Calculations on TiSi2O6 (C222) (C222 order with 33% unlike pairs) with PBE+U yield an energy difference ΔE with respect to the C222 arrangement having 67% dissimilar-atom pairs of 12.83 meV/atom.